First-principles data

gas-phase reaction WO2Br2 + NH3 → WO2Br(NH2) + HBr by transition-state theory on CCSD(T)//PBE0-D3(BJ) (remark: not checked against measurements; the barrier from the reactants' complex may be much higher) => log10 of the rate per molecule in s⁻¹ at a co-reactant partial pressure of 100 Pa and 200 °C -5.2, log10 of the rate per molecule in s⁻¹ at a co-reactant partial pressure of 100 Pa and 300 °C -3.8, log10 of the rate per molecule in s⁻¹ at a co-reactant partial pressure of 100 Pa and 400 °C -2.8
amorphous InGaZnO4 of low density (4.75 g/cm³), In atom (bonded to 5 O at 1.99 to 2.37 Å), defect-free, quenched sample 4 by HSE06 on r2SCAN geometries (remark: such values missed their lab check, which had only other elements; a learned potential made the glass) => nuclear quadrupole interaction constant C_Q(¹¹⁵In) -260 MHz
the gas-phase ion-pair formation e⁻ + SnHBr2 → SnBr2⁺ + H⁻ + e⁻ by CCSD(T)//ωB97X-D3(BJ) (remark: not checked against measurements) => thermodynamic energy threshold E_thr at 0 K 9.87 eV
Si-I, Ta at an interstitial site (Ta_i), charge +1, spin 1, about C3v symmetry, nucleus: Ta with 10 Si at 2.44 to 2.81 Å, part of the defect and with the most spin by PBEsol on HSE06 geometries (remark: transition-metal guests' couplings missed their lab check; the ground state is unsure; sensitive to the k-mesh; the orbital term is left out, and may be large; the isotropic part lacks core polarization) => A_dip(¹⁸¹Ta) (A∥ = A_iso + 2A_dip) -7.01 MHz